Q: What does r2SCAN+rVV10 give for the reaction Cl* + SiMe3(NMe2) → NMe2* + SiMe3Cl (SiMe3(NMe2) = (dimethylamino)trimethylsilane) on HfO2(-111) (monoclinic, chlorinated, terminal Cl 2.3/nm², bridging Cl 6.9/nm²) (1.31 nm² surface unit cell) (remark: includes the strain of a crowded layer)?
A: The N-Hf distance of the bond formed in the reaction, in the product geometry is 2.03 Å.